Experimentally, SiO2 (P41212) has a formation enthalpy of -909.5 kJ/mol (α-cristobalite, 298 K).
Q: What does revPBE give for alpha-cristobalite silicon dioxide (space group P4_12_12)?
A: The formation energy is -2.70 eV/atom.